Calculations on TlNbS3 [Cmc21] with DFT (r2SCAN) yield a V/N of 25.3 Å3/atom.